Crystal & Symmetry & Theory & Remark & Result \\
\hline
orthorhombic ZrSi(010)/cubic CsH(110) & - & r2SCAN+rVV10 & this method failed a lab check: work of separation & work of separation 0.638 J/m² \\
Fm-3m Li3Sb(110) on I-42d CuGaS2(101) & - & r2SCAN+rVV10 & - & work of separation 0.986 J/m²; shortest distance across 2.26 Å; interface dipole -0.786 eV \\
InHf$_{4}$N$_{3}$ & P6$_{3}$/mmc & r²SCAN & - & shear modulus 122 GPa; Young's modulus 304 GPa \\
cubic LaNi$_{2}$(110)/orthorhombic CaTiO$_{3}$(100) & - & r2SCAN+rVV10 & this method failed a lab check: work of separation & work of separation 1.61 J/m² \\